Calculated properties

Calculations on MoIr3Co2 (space group C2/m) with DFT (r2SCAN) yield a magnetic moment per atom of 0.52 μ_B/atom.